At the DFT-r2SCAN level, anatase TiO2 (I41/amd) with H on 0.781% of the O sites (4.6×10²⁰ cm⁻³) (periodic array of neutral dopants, at the undoped r2SCAN lattice, site symmetry mm2) (remark: not checked against measurements) shows an average H nearest-neighbor distance of 2.041 Å, a shortest distance from H to an atom in its first coordination shell of 2.016 Å, a maximum nearest-neighbour distance of H of 2.090 Å, an off-site displacement of the hydrogen atom of 0.01 Å and an average bond length of the replaced host atom before doping of 1.951 Å.
According to PBE0-D3(BJ) on r2SCAN+rVV10 geometries, the reaction Si-N + H2S → Si-SH + H-N of one molecule with one Si-N bond in amorphous Si₂N₂O network (one representative bond, length 1.73 Å, reacting Si center with 1 O and 3 N neighbors, departing N with 3 Si at 108° and 111° relative to the bond) (remark: a learned potential made the glass) has a calculated band gap E_g at Γ of the pristine host (no molecule present) of 5.91 eV and a calculated E_g (supercell, Γ, pre-reaction complex) of 5.70 eV.
According to LAK on r2SCAN geometries, an In atom (bonded to 6 O; 3.89 Å from the defect) at an O vacancy holding two H (charge 0; as two H on metals; the missing O was bonded to 2 Ga and 1 Zn; nearest metals Zn at 1.7 Å, Ga at 1.9 Å, Ga at 2.1 Å, Ga at 3.1 Å and Zn at 3.3 Å) in amorphous oxide with a metal composition of In:Ga:Zn = 1:2:1 (remark: such values missed their lab check, which had only other elements; a learned potential made the glass; the sign means little, as η is near 1) has a quadrupole coupling constant C_Q of ¹¹⁵In of 197 MHz.
According to harmonic transition-state theory on rev-vdW-DF2, the reaction Rh(Me-amd)(CO)2* → Rh(CO)2* + Me-amd* on Rh(111) precovered with 5.1 C2H5 per nm² (1.57 nm² cell, Me-amd: N,N'-dimethylacetamidinate) (remark: this method missed its lab check on clean surfaces' barriers; a ligand is bound by another atom than usual; no saddle, and the path may rise further; may be too fast, as any rise to the separated fragments isn't counted) has a log10(k_f/s⁻¹) at 200 °C of -3.1, a log10(k_f/s⁻¹) at 300 °C of -0.5 and a log10(k_f/s⁻¹) at 400 °C of 1.3.
At the G0W0@ωB97X-D3(BJ)//ωB97X-D3(BJ) level, gaseous WCl3(NH2) (name: amidotrichlorotungsten) (remark: not checked against measurements) shows a binding energy of occupied level 1 counted down from the HOMO, degenerate levels counted once of 7.7 eV, a binding energy of occupied level 2 counted down from the HOMO, degenerate levels counted once of 8.3 eV, a binding energy of occupied level 3 counted down from the HOMO, degenerate levels counted once of 11.0 eV, a binding energy of occupied level 4 counted down from the HOMO, degenerate levels counted once of 11.1 eV, a binding energy of occupied level 5 counted down from the HOMO, degenerate levels counted once of 11.4 eV and a binding energy of occupied level 6 counted down from the HOMO, degenerate levels counted once of 11.7 eV.
At the r2SCAN+rVV10 level, wurtzite AlN with B on 4.17% of the cation sites and Lu on 4.17% of the cation sites (stress-free, one quasi-random Al44B2Lu2N48 cell, uniform polarization reversal through the layered hexagonal structure) shows a mean anion displacement between the two polarization states, relative to the cations of 1.174 Å and an anion effective charge Z_eff averaged over its displacement of -2.97 e.
According to RPBE//rev-vdW-DF2, the reaction cyclo[C(CF3)CHC(CF3)OSiO]* → SiOC(CF3)(CHC(CF3)(O))* on Cu(111) (remark: only an estimate, as no saddle converged; the top lies below the separated reactants or products) has a transition-state energy relative to the adsorbed reactant of 1.13 eV.
According to scalar-relativistic PBE0, an isolated neutral Tc–Re atom pair (zero of energy at infinitely separated atoms, lowest electronic state obtained) (remark: not checked against measurements; lacks spin-orbit coupling, which matters here) has an interaction energy ΔE_int at 1.1 Å of 132.0 eV, an interaction energy ΔE_int at 1.2 Å of 77.80 eV, an interaction energy ΔE_int at 1.3 Å of 44.44 eV, an interaction energy ΔE_int at 1.4 Å of 24.13 eV, an interaction energy ΔE_int at 1.5 Å of 11.98 eV and an interaction energy ΔE_int at 1.6 Å of 4.834 eV.
According to r2SCAN on r2SCAN+rVV10 geometries, a free-standing ZrO₂ slab (parent phase: polar orthorhombic Pca21, orientation: (001), cation layers: 6) (c as the polar axis, (1×2) cell, adsorbates: 2 OH⁻ (positive face) and 2 H⁺ (negative face), defects per 53 Å² cell: 1 Ba_Zr and 1 V_O, dopant site: outermost cation layer at the negative polar face) (remark: not checked against measurements; includes a lasting rearrangement of the host; sensitive to the arrangement of H) has a doping-induced change in the vacuum level difference (positive polar surface minus negative polar surface) of -0.57 eV.
At the r2SCAN + harmonic transition-state theory level, a Si dangling bond (backed by three O) near the interface of SiO2 on the polar faces of 4H-SiC (4.6 Å into the amorphous SiO2 from interface 1, the Si face, (0001), of 4H-SiC against SiO2, total charge 0, reaction: Si• + H2S → Si-SH + H) (remark: one path at one site in one model; only H's modes are counted; no tunnelling; not checked against measurements) shows a H/D KIE for the forward step at 125 °C of 4.5, a H/D KIE for the forward step at 400 °C of 2.4, a factor by which the reverse reaction is faster with hydrogen than with deuterium at 125 °C of 1.4 and a factor by which the reverse reaction is faster with hydrogen than with deuterium at 400 °C of 1.4.
At the r2SCAN molecular dynamics level, one impact of a neutral 50 eV Ar atom on amorphous SiO₂ with 2.1 OSiMe3/nm² and 2.1 OH/nm² (normal incidence, impact parameter 1.65 Å to H (1.5 Å above the top) and 0.92 Å to O (1.2 Å below the top), slab at 0 K, at the instant of peak force on the projectile) (remark: the slab is thin for this impact; one trajectory, not a mean; a learned potential made the glass) shows a projectile depth d below the host's uppermost atom (d < 0 above it) of 0.37 Å.
According to HSE06 on r2SCAN+rVV10 geometries, GaN, layered hexagonal, buckling suppressed by constraint, cation-site dopants Ca (8.33%) and Nb (4.17%) (cell and ions relaxed to zero stress, single Ga₄₂Ca₄Nb₂N₄₈ SQS cell) (remark: this method missed its lab check) has a calculated electronic band gap (counting any defect levels) of 2.52 eV.